We ran PBEsol ΔSCF on r2SCAN+rVV10 geometries on a surface Hf atom (bonded to 6 O, and to Co of the adsorbate; 1.1 Å below the adsorbate-free surface's top heavy atom) beside intact adsorbed CoCp(CO)2 on bare monoclinic HfO2(-111) (coverage 0.76 per nm²) (remark: its lab check passed, but had no case like this; its calibration, in a metal, may not carry over; less sure, as electrons probably drifted into a level that the hole pulls down; less sure for a transition metal in a compound) and found that its Hf 4f7/2 core ionization energy (relative to the vacuum level of the surface with no adsorbate, calibrated using one experimental peak) is 21.25 eV.